Task: estimate the r2SCAN+rVV10 result for ordered LaSb0.25As0.5P0.25 (P2/m, monoclinic).
Answer: elastic constant (C46) 18.3 GPa

Q: What does HSE06 give for MgSi23 (Pm-3n, cubic)?
A: The computed band gap is 0.14 eV.

Q: What does r2SCAN give for CN2S2Y6 (C2/m, monoclinic)?
A: The plasma frequency is 3.09 eV, the rms Fermi velocity is 4.83 ×10⁵ m/s, the resistivity times mean free path is 26.0 ×10⁻¹⁶ Ω m², the lowest plasma frequency is 2.56 eV, the highest plasma frequency is 3.36 eV and the resistivity times mean free path along best axis is 22.6 ×10⁻¹⁶ Ω m².

Task: estimate the r2SCAN result for BNiPd2 (Pmma, orthorhombic).
Answer: field gradient Vzz (Ni) -4.23 ×10²¹ V/m², field gradient's asymmetry (Ni) 0.41, quadrupole coupling size (Ni) 16.6 MHz, highest NQR line (Ni) 8.50 MHz, field gradient Vzz (B) 0.50 ×10²¹ V/m² and field gradient's asymmetry (B) 0.86